Formula & System & Method & Remark & Result \\
\hline
the reaction Rh(CH2CHCH2)3* → Rh(CH2CHCH2)2(CH2CHCH)* + H* on Rh(111) precovered with 1.9 CH2CHCH2 per nm² & 1.57 nm² cell & harmonic transition-state theory on r²SCAN+rVV10//rev-vdW-DF2 & the same calculation in rev-vdW-DF2 missed its lab check on clean surfaces' barriers; the barrier may be far too high, as the path may not begin at the reactant's lowest pose; the slab's lower magnetic state isn't used; may be too fast, as any rise to the separated fragments isn't counted & log10 of the forward rate constant in s⁻¹ (200 °C) 2.8; log10 of the forward rate constant in s⁻¹ (300 °C) 4.7; log10 of the forward rate constant in s⁻¹ (400 °C) 6.1 \\
Ir(CH2CHCH2)(CO)3* dissociation to Ir(CH2CCH2)(CO)3* + H* on CO/Ir(211) with 7.7 CO species/nm² & cell cross-section 1.82 nm^2 & harmonic transition-state theory on RPBE//rev-vdW-DF2 & an adsorbed state may be short-lived; it may split as it lands; may be too fast, as any rise to the separated fragments isn't counted; the reactant is unbound in this method, so this means little & log10 of the forward rate constant in s⁻¹ (200 °C) 13.0; log10 of the forward rate constant in s⁻¹ (300 °C) 13.1; log10 of the forward rate constant in s⁻¹ (400 °C) 13.1 \\
reaction Ru(EtCp)(dmpd)* → Ru(cyclo[C(CH2CH3)CCHCHCH])(dmpd)* + H* on Ru(10-15) precovered with 5.9 CO per nm² & 1.69 nm² cell, dmpd: 2,4-dimethylpentadienyl & harmonic transition-state theory on RPBE//rev-vdW-DF2 & the barrier may be too high, as the path starts above the reactants' lowest state; may be too fast, as any rise to the separated fragments isn't counted; the reactant is unbound in this method, so this means little & log10 of the forward rate constant in s⁻¹ (200 °C) -2.4; log10 of the forward rate constant in s⁻¹ (300 °C) 0.5; log10 of the forward rate constant in s⁻¹ (400 °C) 2.5 \\
elementary step MoI4* → MoI3* + I* on Al-covered Mo(110) with 14.3 preadsorbed Al atoms per nm² & cell cross-section 1.12 nm^2 & harmonic transition-state theory on r²SCAN+rVV10//rev-vdW-DF2 & the same calculation in rev-vdW-DF2 missed its lab check on clean surfaces' barriers; may be too fast, as any rise to the separated fragments isn't counted & log10 of the forward rate constant in s⁻¹ (200 °C) 10.7; log10 of the forward rate constant in s⁻¹ (300 °C) 11.0; log10 of the forward rate constant in s⁻¹ (400 °C) 11.3; log10 of the reaction probability per collision from the gas (300 °C) 0.0 \\